{"compound": "CCHCH₂CCCH₂CHC + O → CCHCH₂CCCHCHC + OH reaction with all species adsorbed on Ir(211)", "method": "r2SCAN+rVV10//rev-vdW-DF2", "remark": "the same calculation in rev-vdW-DF2 missed its lab check", "barrier height from the separately adsorbed reactants [eV]": 1.19}
{"compound": "Langmuir–Hinshelwood reaction between MoO₂(NH₂)Cl₂* and H* giving MoO₂(NH₂)Cl* and HCl* on Mo/N-terminated beta-Mo₂N(001)", "method": "r2SCAN+rVV10//rev-vdW-DF2", "remark": "the same calculation in rev-vdW-DF2 missed its lab check; close to its periodic image, so may depend on the cell's size; only an estimate, as no saddle converged", "barrier height from the separately adsorbed reactants [eV]": 1.79}
{"compound": "reaction between AlI₂ and Ni(tmeda)Cl₂ giving AlClI₂ and Ni(tmeda)Cl on the Al/Ni-terminated (110) facet of NiAl (all species adsorbed)", "system": "tmeda: tetramethylethylenediamine", "method": "RPBE//rev-vdW-DF2", "remark": "further bonds break past the saddle", "barrier height from the separately adsorbed reactants [eV]": 0.21}
{"compound": "reaction MoCp(CO)2(NO)* + O* → MoCp(CO)(NO)* + CO2* on Mo(321)", "method": "r2SCAN+rVV10//rev-vdW-DF2", "remark": "the same calculation in rev-vdW-DF2 missed its lab check; only an estimate, as no saddle converged; further bonds break past the saddle", "barrier height from the separately adsorbed reactants [eV]": 2.65}
{"compound": "conversion of surface-bound cyclo[CCCH₂CH₂CCHCH₂CH] to cyclo[CCCH₂CH₂CCCH₂CH] by O adatoms, with OH* as co-product, on Ru(0001)", "method": "r2SCAN+rVV10//rev-vdW-DF2", "remark": "the same calculation in rev-vdW-DF2 missed its lab check", "barrier height from the separately adsorbed reactants [eV]": 1.41}
{"compound": "reaction Rh(acac)2* + O* → Rh(acac)* + CH3C(O)2CHC(CH3)O* on Rh(111)", "system": "acac: acetylacetonate", "method": "rev-vdW-DF2", "remark": "this method missed its lab check; close to its periodic image, so may depend on the cell's size; DFT didn't follow the whole path", "barrier height from the separately adsorbed reactants [eV]": 2.25}
{"compound": "reaction between Al(CH₃)₂ and Co(tmeda)Cl₂ giving Al(CH₃)₂Cl and Co(tmeda)Cl on the Al/Co-terminated (110) facet of CoAl (all species adsorbed)", "system": "tmeda: tetramethylethylenediamine", "method": "rev-vdW-DF2", "remark": "this method missed its lab check; only an estimate, as no saddle converged", "barrier height from the separately adsorbed reactants [eV]": 0.11}
{"compound": "O* + NH₂* → OH* + NH* on Si-terminated CoSi₂(111)", "method": "RPBE//rev-vdW-DF2", "remark": "a lower minimum lies just before the saddle", "barrier height from the separately adsorbed reactants [eV]": 0.51}
{"compound": "the reaction Al(CH3CH(CH2)CH3)2* + TaI5* → Al(CH3CH(CH2)CH3)2I* + TaI4* on Al-terminated Al3Ta(110)", "method": "RPBE//rev-vdW-DF2", "remark": "close to its periodic image, so may depend on the cell's size; a lower minimum lies just before the saddle", "barrier height from the separately adsorbed reactants [eV]": 0.17}
{"compound": "conversion of surface-bound cyclo[CCHCHCHCHCH] to cyclo[CCHCHCCHCH] by O adatoms, with OH* as co-product, on W(110)", "method": "rev-vdW-DF2", "remark": "this method missed its lab check", "barrier height from the separately adsorbed reactants [eV]": 1.58}
{"compound": "the reaction MoOCl4* + SiCl3* → MoOCl3* + SiCl4* on Si-terminated hexagonal MoSi2(10-11)", "method": "optB88-vdW//rev-vdW-DF2", "remark": "the same calculation in rev-vdW-DF2 missed its lab check; further bonds break past the saddle", "barrier height from the separately adsorbed reactants [eV]": 0.91}
{"compound": "CH₃NC(CH₃)NCH₂ + O → CH₃NC(CH₃)NCH + OH reaction with all species adsorbed on Co(0001)", "method": "r2SCAN+rVV10//rev-vdW-DF2", "remark": "the same calculation in rev-vdW-DF2 missed its lab check", "barrier height from the separately adsorbed reactants [eV]": 0.71}
{"compound": "Al(CH₃)₂ + TiBr₄ → Al(CH₃)₂Br + TiBr₃ reaction with all species adsorbed on Al-terminated Al₃Ti(110)", "method": "r2SCAN+rVV10//rev-vdW-DF2", "remark": "the same calculation in rev-vdW-DF2 missed its lab check; may include the slab's own magnetism; the program warned about an electronic state; further bonds break past the saddle", "barrier height from the separately adsorbed reactants [eV]": 0.32}
{"compound": "H transfer from HCOOH* to Me-amd* to form HMe-amd* and HCOO* on Ni(111)", "system": "HMe-amd: N,N'-dimethylacetamidine, Me-amd: N,N'-dimethylacetamidinate", "method": "r2SCAN+rVV10//rev-vdW-DF2", "remark": "the same calculation in rev-vdW-DF2 missed its lab check", "barrier height from the separately adsorbed reactants [eV]": 0.39}
{"compound": "the reaction NH3* + F* → NH2* + HF* on Cu(111)", "method": "optB88-vdW//rev-vdW-DF2", "remark": "the same calculation in rev-vdW-DF2 missed its lab check; the top lies below the separated reactants or products", "barrier height from the separately adsorbed reactants [eV]": 0.74}
{"compound": "the reaction SiH4* + Cl* → SiH3* + HCl* on Ni/Si-terminated NiSi(010) (axes b < a < c)", "method": "rev-vdW-DF2", "remark": "this method missed its lab check", "barrier height from the separately adsorbed reactants [eV]": 1.17}
{"compound": "MoBr₄ + SiCl₃ → MoBr₃ + SiBrCl₃ reaction with all species adsorbed on Si-terminated Mo₃Si(110)", "method": "RPBE//rev-vdW-DF2", "barrier height from the separately adsorbed reactants [eV]": 0.97}
{"compound": "Br* + Si₂H₆* → HBr* + SiH₃SiH₂* on Si-terminated NbSi₂(10-12)", "method": "rev-vdW-DF2", "remark": "this method missed its lab check", "barrier height from the separately adsorbed reactants [eV]": 1.53}
{"compound": "the reaction H2* + Cl* → HCl* + H* on Ni-terminated δ-Ni2Si(100) (axes b < a < c)", "method": "r2SCAN+rVV10//rev-vdW-DF2", "remark": "the same calculation in rev-vdW-DF2 missed its lab check; only an estimate, as no saddle converged", "barrier height from the separately adsorbed reactants [eV]": 1.24}
{"compound": "Al(C₂H₅)₂ + RuF₅ → Al(C₂H₅)₂F + RuF₄ reaction with all species adsorbed on Al-terminated RuAl(100)", "method": "r2SCAN+rVV10//rev-vdW-DF2", "remark": "the same calculation in rev-vdW-DF2 missed its lab check; a lower minimum lies just before the saddle", "barrier height from the separately adsorbed reactants [eV]": 0.38}
{"compound": "reaction of an adsorbed fluorine atom with Si₂H₆* to produce surface-bound SiH₃SiH₂ and HF species on the Si-terminated C49-TiSi₂(021) facet (unit cell with a < c < b)", "method": "optB88-vdW//rev-vdW-DF2", "remark": "the same calculation in rev-vdW-DF2 missed its lab check; a lower path, on which other bonds change too, may exist", "barrier height from the separately adsorbed reactants [eV]": 1.42}
{"compound": "reaction Ta(CH3)* + H* → Ta* + CH4* on N-terminated ε-TaN(10-11)", "method": "rev-vdW-DF2", "remark": "this method missed its lab check; the saddle is only one stage's, and another may be higher; DFT didn't follow the whole path", "barrier height from the separately adsorbed reactants [eV]": 1.55}